| Formula | Space group | System | Theory | Result |
|---|---|---|---|---|
| SnTi2Se6 | C2/m | - | LDA | density of states within about 0.2 eV of the Fermi level 0.379 states/eV per atom |
| SnPd2Y | No. 225 | at a pressure of 5 GPa | HSE06 | density of states within about 0.2 eV of the Fermi level 0.396 states/eV per atom; mean Fermi velocity 6.331 10⁵ m/s |
| Ti3Zr3Ge2As | No. 189 | under biaxial strain of -1% in the (0001) plane | r2SCAN | density of states within about 0.2 eV of the Fermi level 0.342 states/eV per atom; energy relative to the unstrained cell 2.293 meV/atom; mean in-plane stress, positive in tension -2.187 GPa |
| MnNi3S4 | P-43m | - | r²SCAN+rVV10 | density of states within about 0.2 eV of the Fermi level 0.534 states/eV per atom |
| Pd2V3 | No. 139 | at the lattice parameters of V3Au2 | vdW-DF3-opt1 | density of states within about 0.2 eV of the Fermi level 0.937 states/eV per atom |
| La2Ru4ZnSn3 | P-4m2 | - | HSE06 | density of states within about 0.2 eV of the Fermi level 0.325 states/eV per atom |
| NbHfC2 | No. 160 | - | PBEsol | density of states within about 0.2 eV of the Fermi level 0.502 states/eV per atom; mean Fermi velocity 3.080 10⁵ m/s; shear modulus (Hill average) 135.7 GPa; Young's modulus (Hill average) 348.0 GPa; elastic constant C11 473.3 GPa; elastic constant C12 146.0 GPa |
| Ga2PdRh3 | No. 10 | - | LDA | density of states within about 0.2 eV of the Fermi level 0.708 states/eV per atom |